First-principles data

c-In2O3
functional: PBE0
electronic dielectric constant: 4.01
measured: electronic permittivity = 4.08 (single crystal)